Computed values

KPb$_{7}$Ti$_{15}$TcO$_{40}$ (space group No. 8) by r2SCANh → volume 13.8 Å³ per atom
SrSiF$_{6}$ (space group No. 148) by G0W0 with spin-orbit coupling → calculated E$_{gap}$ 12.95 eV
MgP$_{2}$ (space group No. 33) by G₀W₀@r2SCAN → calculated direct bandgap E$_{g}$,dir (G0W0 with SOC) 2.56 eV, calculated direct QP gap minus fundamental QP gap (G_0W_0, SOC included) 0.26 eV
tetragonal BaZn$_{2}$As$_{2}$, (105) surface by r2SCAN+rVV10 → surface energy γ 0.70 J/m^2